{"formula": "monoclinic Bi3SSb3Se2Te6", "sg": "Cm", "xc": "PBE+D3(BJ)", "Se–neighbour distance averaged over the 6 closest atoms [Å]": 3.024, "S–neighbour distance averaged over the 6 closest atoms [Å]": 2.980}
{"formula": "SnGeTeSe", "sg": "P1", "xc": "DFT (PBE)", "Se–neighbour distance averaged over the 6 closest atoms [Å]": 3.080}
{"formula": "monoclinic Pb4S4SeSn2Te", "sg": "C2", "xc": "DFT (PBEsol)", "Se–neighbour distance averaged over the 6 closest atoms [Å]": 3.005, "Te–neighbour distance averaged over the 6 closest atoms [Å]": 3.106}
{"formula": "monoclinic Pb4SSeSn2Te4", "sg": "Cm", "xc": "r2SCAN meta-GGA", "Se–neighbour distance averaged over the 6 closest atoms [Å]": 3.143, "S–neighbour distance averaged over the 6 closest atoms [Å]": 3.107}